Simulation summary

crystal  symmetry  case  theory  result
AlB2-type vanadium diboride  #191  Te_B center, 3.12% Te-doped  r²SCAN  unit-cell edge length a 3.040 Å; cell length c 3.081 Å; mean dopant-site bond length (CN = 3) 2.096 Å; relative variation of the volume per atom 5.994 %
ordered In0.875Ga0.125Sb  #25  -  r²SCAN  unit-cell edge length a 4.603 Å; cell length b 9.213 Å; cell length c 12.99 Å
Ni6Y2B  #225  -  r²SCAN  unit-cell edge length a 7.772 Å; D_calc 7.653 g/cc; average nearest-neighbour interatomic distance 2.188 Å; minimum interatomic distance 2.027 Å
rutile tin dioxide  #136  Ag_Sn center, substituted fraction x = 1/8  r²SCAN  unit-cell edge length a 4.782 Å; cell length c 3.186 Å; mean dopant-site bond length (CN = 6) 2.072 Å; relative variation of the volume per atom 0.472 %
Cu5Pt6Sb  #71  -  r²SCAN  unit-cell edge length a 3.992 Å; cell length b 7.125 Å; cell length c 11.94 Å; D_calc 15.74 g/cc; average nearest-neighbour interatomic distance 2.610 Å; minimum interatomic distance 2.572 Å
Al4AgCo2  #160  Fe_Co center (3-fold site), substituted fraction x = 1/8  GGA-PBEsol  unit-cell edge length a 2.781 Å; cell length c 43.80 Å; mean dopant-site bond length (CN = 3) 2.489 Å; relative variation of the volume per atom 0.326 %
Ag2Sr  #15  -  r²SCAN  unit-cell edge length a 9.091 Å; cell length b 8.254 Å; cell length c 4.821 Å; D_calc 6.569 g/cc; average nearest-neighbour interatomic distance 2.975 Å; mean nearest-neighbour (NN) distance of strontium for a coordination number of 16 3.574 Å
L21 AlCo2Ta  -  Hg_Al center, substituted fraction x = 1/8  GGA-PBEsol  unit-cell edge length a 5.909 Å; mean dopant-site bond length (CN = 8) 2.648 Å; relative variation of the volume per atom 1.056 %